With LAK on r2SCAN geometries, we obtain for a Zn atom (bonded to 3 O; 3.03 Å from the defect) at an O vacancy holding one H (charge +1; as H on metal; the missing O was bonded to 3 In; nearest metals In at 2.2 Å, In at 2.2 Å, In at 3.0 Å, Zn at 3.2 Å and In at 3.7 Å) in a-InGaZnO4 (low density, 4.75 g/cc) (remark: such values missed their lab check; a learned potential made the glass) a ⁶⁷Zn C_Q of 54.5 MHz.